{"formula": "short-circuited RuO2(100)/Hf0.5Zr0.5O2(001)/RuO2(100) capacitor with a polar Pca2_1 film and O-terminated electrodes", "case": "8 cation planes thick, ordered alloy, rutile RuO2 strained to fit the film, abrupt single-domain model, polarization counted from cubic fluorite, with 1/2 O added for each outermost cation at its top interface, polarized toward the top interface", "xc": "PBEsol on r²SCAN+rVV10 geometries", "remark": "the same calculation in HSE06 missed its lab check", "electron barrier (interface that the polarization points away from) [eV]": 3.13, "electron barrier (interface that the polarization points toward) [eV]": 3.58, "hole barrier (interface that the polarization points away from) [eV]": 0.95, "hole barrier (interface that the polarization points toward) [eV]": 0.50}